Calculated properties

According to r2SCAN+U+rVV10, MgVO<sub>3</sub> in Cmcm, orthorhombic has a density of 2.97 g/cm³ and an energy above competing phases of 24 meV/atom.
According to r2SCAN+U, Sr<sub>2</sub>FeTaO<sub>6</sub> in P2<sub>1</sub>/c, monoclinic has a density of 6.73 g/cm³ and an energy above competing phases of -48 meV/atom.
At the r²SCAN level, VGe<sub>2</sub> in P6<sub>2</sub>22, hexagonal shows a density of 7.51 g/cm³, an energy above competing phases of 94 meV/atom, a cohesive energy of 4.26 eV/atom and a states at Fermi level of 0.38 per eV per atom.
At the HSE level, ErBO3 in C2/c shows a density of 7.10 g/cm³ and an energy above competing phases of -71 meV/atom.
At the r²SCAN level, NaNbO<sub>2</sub> in P6<sub>3</sub>/mmc, hexagonal shows a density of 5.65 g/cm³, an energy above competing phases of -90 meV/atom and a cohesive energy of 5.76 eV/atom.
According to r²SCAN, Ag2HgSiSeS3 in Pmn21 has a density of 5.57 g/cm³, an energy above competing phases of 25 meV/atom and a cohesive energy of 3.18 eV/atom.
According to r2SCAN+rVV10, orthorhombic ScAlSe₃ in Ama2, no. 40 has a density of 3.89 g/cm³, an energy above competing phases of 25 meV/atom and a cohesive energy of 4.68 eV/atom.
At the r²SCAN level, MgIn<sub>2</sub>SnN<sub>4</sub> in I-42m, tetragonal shows a density of 6.02 g/cm³, an energy above competing phases of 19 meV/atom and a cohesive energy of 3.90 eV/atom.
According to optB86b-vdW, YAlC in Cmcm, orthorhombic has a density of 4.37 g/cm³, an energy above competing phases of -14 meV/atom and a states at Fermi level of 0.13 per eV per atom.
When YNbO4 (C2/c) is measured, the density is 5.57 g/cm³ (β-fergusonite, calculated from cell). At the r²SCAN level, M-YNbO<sub>4</sub> shows a density of 5.53 g/cm³, an energy above competing phases of -113 meV/atom and a cohesive energy of 7.12 eV/atom.
At the r²SCAN level, Ba3P4 in Fdd2 shows a density of 4.18 g/cm³, an energy above competing phases of -34 meV/atom and a cohesive energy of 3.98 eV/atom.
According to r²SCAN, Ca<sub>5</sub>P<sub>8</sub> in C2/m, monoclinic has a density of 2.54 g/cm³, an energy above competing phases of -43 meV/atom and a cohesive energy of 3.97 eV/atom.
According to r²SCAN, Sr<sub>2</sub>CaTi<sub>3</sub>O<sub>9</sub> in P4/mmm, tetragonal has a density of 4.74 g/cm³, an energy above competing phases of 23 meV/atom and a cohesive energy of 6.44 eV/atom.
At the r²SCAN level, Sr<sub>5</sub>Cu<sub>2</sub>O<sub>8</sub> in I4/mmm, tetragonal shows a density of 5.43 g/cm³, an energy above competing phases of 36 meV/atom and a cohesive energy of 4.90 eV/atom.
At the r²SCAN level, Gd<sub>3</sub>InO<sub>6</sub> in R-3, rhombohedral shows a density of 7.53 g/cm³, an energy above competing phases of 8 meV/atom and a cohesive energy of 6.40 eV/atom.
According to r²SCAN, Sm2WN4 in Fddd has a density of 8.12 g/cm³ and an energy above competing phases of -58 meV/atom.
According to r2SCAN+rVV10, MgAl<sub>2</sub>Se<sub>2</sub>S<sub>2</sub> in R-3m, rhombohedral has a density of 3.18 g/cm³, an energy above competing phases of 2 meV/atom and a cohesive energy of 4.26 eV/atom.
At the r²SCAN level, MgAu<sub>3</sub>Ga<sub>2</sub> in P-3m1, trigonal shows a density of 12.16 g/cm³, an energy above competing phases of 130 meV/atom, a cohesive energy of 3.18 eV/atom and a states at Fermi level of 0.28 per eV per atom.
According to r²SCAN, Li<sub>3</sub>Pd<sub>4</sub>Bi in Pmma, orthorhombic has a density of 8.91 g/cm³, an energy above competing phases of 15 meV/atom, a cohesive energy of 3.35 eV/atom and a states at Fermi level of 0.28 per eV per atom.
Experimentally, CaAs3 (P-1) has a density of 4.78 g/cm³ (CaP3 type, X-ray density, X-ray diffraction). At the r2SCAN+rVV10 level, CaAs3 in P-1 shows a density of 4.80 g/cm³, an energy above competing phases of -31 meV/atom, a cohesive energy of 3.54 eV/atom and a states at Fermi level of 0.02 per eV per atom.
At the r²SCAN level, Ca2ZrF8 in I-42m shows a density of 3.54 g/cm³, an energy above competing phases of 35 meV/atom and a cohesive energy of 5.68 eV/atom.
According to r²SCAN, BaCaPb in Pnma, orthorhombic has a density of 5.47 g/cm³, an energy above competing phases of -54 meV/atom and a cohesive energy of 3.10 eV/atom.
According to r2SCAN+rVV10, Na<sub>2</sub>AlH<sub>5</sub> in C2/c, monoclinic (treated as non-magnetic) has a density of 1.33 g/cm³ and a cohesive energy of 2.46 eV/atom.
When Ga2O3 (R-3c) is measured, the density is 6.44 g/cm³ (corundum, calculated from unit cell). When Ga2O3 (C2/m) is measured, the cohesive energy is 4.94 eV per atom (heats of formation). At the r²SCAN level, alpha-Ga2O3 in R-3c shows a density of 6.46 g/cm³, an energy above competing phases of 18 meV/atom and a cohesive energy of 4.91 eV/atom.
According to r²SCAN, MgZr<sub>5</sub>N<sub>6</sub> in C2/m, monoclinic has a density of 6.62 g/cm³, an energy above competing phases of 17 meV/atom, a cohesive energy of 6.75 eV/atom and a states at Fermi level of 0.26 per eV per atom.
At the r²SCAN level, Sr<sub>6</sub>ScAl(BO<sub>3</sub>)<sub>6</sub> in R-3, rhombohedral shows a density of 4.19 g/cm³, an energy above competing phases of -17 meV/atom and a cohesive energy of 6.48 eV/atom.
According to r²SCAN, Ti2Ni3Zn in P-3m1 has a density of 7.35 g/cm³, an energy above competing phases of 28 meV/atom, a cohesive energy of 4.52 eV/atom and a states at Fermi level of 0.76 per eV per atom.
According to r2SCAN+rVV10, Ag<sub>3</sub>NbTe<sub>4</sub> in P-43m, cubic has a density of 6.05 g/cm³, an energy above competing phases of 9 meV/atom and a cohesive energy of 3.54 eV/atom.
According to r²SCAN, Ba<sub>2</sub>Pb in Pnma, orthorhombic has a density of 5.88 g/cm³, an energy above competing phases of -90 meV/atom and a cohesive energy of 3.04 eV/atom.
According to r²SCAN, La3In5TaO14 in P321 has a density of 6.63 g/cm³, an energy above competing phases of 183 meV/atom, a cohesive energy of 5.59 eV/atom and a states at Fermi level of 0.04 per eV per atom.
According to r²SCAN, RhAg<sub>8</sub> in I4/mmm, tetragonal has a density of 10.59 g/cm³, an energy above competing phases of 76 meV/atom, a cohesive energy of 3.08 eV/atom and a states at Fermi level of 0.35 per eV per atom.
According to r²SCAN, PbNiF6 in R-3 has a density of 5.90 g/cm³, an energy above competing phases of -30 meV/atom and a cohesive energy of 3.76 eV/atom.